First-principles data

At the r2SCAN+U level, LaTiO3 (R-3c) shows a calculated band gap of 1.09 eV. In the lab, LaTiO3 (perovskite) shows a band gap of 0.2 eV (Mott insulator).